Simulation summary

| crystal | symmetry | system | theory | avg. 1NN radial relaxation around the defect (+ outward, − inward) [Å] | largest displacement magnitude among host-lattice atoms [Å] |
|---|---|---|---|---|---|
| Li4CuCoO4 | P2/m, No. 10 | neutral antisite Cu on the Co sublattice (Cu_Co), supercell size: 40 atoms | DFT-PBE | 0.100 | 0.100 |
| In4PAs2Sb | P3m1, No. 156 | neutral antisite Sb on the As sublattice (Sb_As) (site 1 of 2), supercell size: 32 atoms | DFT-r2SCAN | 0.115 | 0.137 |
| Sc3InN4 | P4/mmm | neutral Sc vacancy (site 2 of 2), 32-atom cell | DFT-PBEsol | 0.132 | 0.151 |
| CuInSn2O6 | R3, No. 146 | neutral vacant Cu site (Va_Cu), supercell size: 40 atoms | DFT-PBE | 0.126 | 0.127 |